| Crystal | Space group | System | Theory | Remark | Result |
|---|---|---|---|---|---|
| HfSiO4 | I41/amd | F on O's site next to Y on Hf's site, charge 0, atom: Y with 7 O at 2.15 to 2.39 Å and 1 F at 2.32 Å, part of the defect | r2SCAN ΔSCF | such values missed their lab check, which had only other elements | core-level Y 3d binding-energy shift (relative to Y on Hf's site at charge -1) 0.63 eV; initial-state part of the Y 3d shift (relative to Y on Hf's site at charge -1) 0.63 eV; final-state (screening) part of the Y 3d shift (relative to Y on Hf's site at charge -1) 0.00 eV |
| CoAl | Pm-3m | in uniaxial strain normal to (100), lateral lattice held | r²SCAN | run without spin, though a magnetic state lies lower at the highest stress; past the first instability in r2SCAN | volume change (at 30% tensile strain) 30.0 %; volume change (at 33% tensile strain) 33.0 %; volume change (at 36% tensile strain) 36.0 %; volume change (at 39% tensile strain) 39.0 %; volume change (at 42% tensile strain) 42.0 %; volume change (at 45% tensile strain) 45.0 % |
| gaseous AsH2(SH) | - | name: (sulfanyl)arsine | binary-encounter-Bethe (BEB) theory on G0W0 levels//ωB97X-D3(BJ) | not checked against measurements | electron energy at the peak of the ionization cross section 58 eV |
| the gas-phase oxidative addition Rh(C2H4)Cp + HF → RhH(C2H4)CpF | - | - | transition-state theory with Eckart tunneling on ωB97M-V//ωB97X-D3(BJ) | this method missed its lab check on rates; may be far slower at low pressure | log10 of the reaction probability per collision (100 °C, high-pressure limit) -7.2; log10 of the reaction probability per collision (200 °C, high-pressure limit) -6.5; log10 of the reaction probability per collision (300 °C, high-pressure limit) -6.1; log10 of the reaction probability per collision (400 °C, high-pressure limit) -5.7 |
| Ge(110), with one F on each top Ge atom | - | etch step (*Ge)GeF3 + H2O(g) → *GeH + GeF3(OH)(g) (H2O breaking the last Ge-Ge back bond; once the site has reacted with 2 F2), 1.36 nm² cell | r2SCAN+rVV10 | the saddle covers only a later part of the step | zero-point correction to the activation barrier (from the adsorbed state) 0.00 eV; zero-point correction to the transition-state energy (relative to the separated reactants) 0.13 eV |
| amorphous GaZnO_x (Ga/Zn = 1/2) | - | O vacancy holding one H (charge 0; as H on metal; the missing O was bonded to 1 Ga and 3 Zn; nearest metals Ga at 1.7 Å, Zn at 2.0 Å, Zn at 2.8 Å, Zn at 3.1 Å and Ga at 3.5 Å) | LAK on r2SCAN geometries | not checked against measurements; a learned potential made the glass; the structure isn't a minimum in HSE06; it may ionize in a larger cell; this form is never the stable one in HSE06 | standard deviation of the whole ESR pattern from In, Ga and H hyperfine splittings 3.7 mT; standard deviation of the whole ESR pattern from In, Ga and H hyperfine splittings (without the nucleus that adds most) 2.9 mT; participation ratio of the spin (as a share of a cell of about 160 atoms) 0.039 |
| phosphosilicate glass (P/Si molar ratio 0.125, simulated as Si32P4O74) | - | reaction P-O + H2S → P-SH + H-O of one molecule with one P-O bond, at one 1.56 Å bond picked as typical, with the attacked P bonded to 4 O, and the leaving O to 1 P and 1 Si at an angle of 153° to the bond | rev-vdW-DF2 on r2SCAN+rVV10 geometries | not checked against measurements; the glass is a bond-switching model | energy of the molecule beside the bond before it reacts (relative to the free gas and the empty glass) 0.46 eV |
| uncharged 180° domain wall in a CuInP2S6-type monolayer of CuScP2Se6 | - | started between two rows of mobile ions, two walls per 4 cells | r2SCAN+rVV10 | not checked against measurements; the wall may be at a saddle, and functionals differ widely | wall energy (negative if stripes are preferred) -10.50 meV/Å; wall width (from the steepest gradient between rows) 5.3 Å; peak polar displacement between the walls as a share of the uniform layer's 1.06 |
| 3C-SiC | F-43m | Cl on C's site, charge +2, 1 unpaired electron, no free-carrier scattering, 1e20 defects/cm³ | PBEsol (partly with r2SCAN force constants) + T-matrix and Boltzmann transport | the same calculation in r2SCAN missed its lab check on dopants that give free carriers; the defect's scattering is probably a little low; leaves out scattering by the defect's spin or reorientation; from a small supercell, whose images affect the defect strongly | mean phonon-defect scattering rate from the force-constant change alone (2 THz) 0.16 ns⁻¹; mean phonon-defect scattering rate from the force-constant change alone (3 THz) 1.0 ns⁻¹; mean phonon-defect scattering rate from the force-constant change alone (4 THz) 5.0 ns⁻¹; mean phonon-defect scattering rate from the force-constant change alone (6 THz) 130 ns⁻¹; mean phonon-defect scattering rate from the force-constant change alone (8 THz) 130 ns⁻¹; mean phonon-defect scattering rate from the force-constant change alone (12 THz) 97 ns⁻¹ |
| amorphous InGaO_x (In/Ga = 1/1) | - | Ga atom (bonded to 4 O; 3.88 Å from the defect) at an O vacancy with one H 3.7 Å away (charge -1; as H on metal; the missing O was bonded to 1 In and 2 Ga; the metals nearest to the vacant site are In at 1.5 Å, In at 2.0 Å, In at 2.4 Å, In at 3.3 Å and Ga at 3.3 Å) | r²SCAN | not checked against measurements; a learned potential made the glass; it may ionize in a larger cell; metals trap two of the electrons, and in HSE06 such forms are almost never as stable as charge +1; without the cell's charged background, about 0.2 eV higher per unit of positive charge; with the core hole its sign may differ | initial-state Ga 1s binding-energy shift (relative to its element's mean in the defect-free film) -0.35 eV; initial-state Ga 1s binding-energy shift (relative to the same atom without the defect) 0.04 eV |
| bilayer of a-SiO2 on top of a-InGaZnO4 | - | In atom (bonded to 6 O at 2.03 to 2.37 Å; 3.2 Å from the defect's centre; 1.8 Å into the amorphous InGaZnO4 from the interface) at a Ga vacancy with added H (charge -2; 3.0 Å into the amorphous InGaZnO4 from the interface) in a stack | r2SCAN ΔSCF on HSE06 geometries | atoms' shifts narrowly missed their lab check; one small model of the interface; includes a wider rearrangement of the stack | core-level In 3d binding-energy shift (relative to the mean line inside the amorphous InGaZnO4 without the defect) -0.37 eV |
| ordered Hf0.5Zr0.5O2 | Pc, #7 | silver substituting for hafnium, polar orthorhombic phase, Hf and Zr in alternate (001) planes, charge -2, spin 1/2, about C1 symmetry, nucleus: O with 2 Zr at 2.12 to 2.19 Å, 1 Hf at 2.19 Å and 1 Ag at 2.21 Å, 2.21 Å from the atom with the most spin | r2SCAN on HSE06 geometries | in a test radical the isotropic part was over 25% off the all-electron value | isotropic ¹⁷O hyperfine coupling a -46.3 MHz; axial ¹⁷O hyperfine coupling b (A∥ = a + 2b) -16.0 MHz |